Computed values

We ran PBEsol + Boltzmann transport with a constant mean free path on LiRhGa2 in Fm-3m (r2SCAN structure) (remark: the same calculation in r2SCAN missed its lab check) and found that its apparent carrier density from the size of the mean Hall coefficient at 295 K is 15.4 ×10²² cm⁻³ and its Hall mobility at 295 K per nm of mean free path is 0.508 cm²/(V s). When HfPtGa in P-62c (r2SCAN structure) is calculated with LAK + Boltzmann transport with a constant mean free path (remark: the same calculation in r2SCAN missed its lab check; so anisotropic that a polycrystal's value can lie far from the mean), the apparent carrier density from the size of the mean Hall coefficient at 295 K is 1.42 ×10²² cm⁻³ and the Hall mobility at 295 K per nm of mean free path is 1.10 cm²/(V s). When D019 MoRh3 in P63/mmc (r2SCAN structure) is calculated with r²SCAN + Boltzmann transport with a constant mean free path (remark: this method missed its lab check), the apparent carrier density from the size of the mean Hall coefficient at 295 K is 6.58 ×10²² cm⁻³ and the Hall mobility at 295 K per nm of mean free path is 1.06 cm²/(V s). When tetragonal HfNi4P2 in #136 (after r2SCAN structural relaxation) is calculated with r²SCAN + Boltzmann transport with a constant mean free path (remark: this method missed its lab check), the apparent carrier density from the size of the mean Hall coefficient at 295 K is 7.72 ×10²² cm⁻³ and the Hall mobility at 295 K per nm of mean free path is 0.679 cm²/(V s). We ran r²SCAN + Boltzmann transport with a constant mean free path on CsCl-type CaPd in Pm-3m (r2SCAN structure) (remark: this method missed its lab check; the bands' parts of the mean Hall coefficient nearly cancel, so unequal scattering could change even its sign) and found that its apparent carrier density from the size of the mean Hall coefficient at 295 K is 5.67 ×10²² cm⁻³ and its Hall mobility at 295 K per nm of mean free path is 0.643 cm²/(V s). When ZrPtGa in P-62c (r2SCAN structure) is calculated with LAK + Boltzmann transport with a constant mean free path (remark: the same calculation in r2SCAN missed its lab check; so anisotropic that a polycrystal's value can lie far from the mean), the apparent carrier density from the size of the mean Hall coefficient at 295 K is 0.569 ×10²² cm⁻³ and the Hall mobility at 295 K per nm of mean free path is 2.78 cm²/(V s). We ran HSE06 + Boltzmann transport with a constant mean free path on cubic Sc3TlB in #221 (after r2SCAN structural relaxation) (remark: the same calculation in r2SCAN missed its lab check) and found that its apparent carrier density from the size of the mean Hall coefficient at 295 K is 1.06 ×10²² cm⁻³ and its Hall mobility at 295 K per nm of mean free path is 3.12 cm²/(V s). When orthorhombic LuPtGa in #62 (r2SCAN cell and atomic positions, with c > a > b) is calculated with HSE06 + Boltzmann transport with a constant mean free path (remark: the same calculation in r2SCAN missed its lab check; so anisotropic that a polycrystal's value can lie far from the mean), the apparent carrier density from the size of the mean Hall coefficient at 295 K is 7.54 ×10²² cm⁻³ and the Hall mobility at 295 K per nm of mean free path is 0.567 cm²/(V s).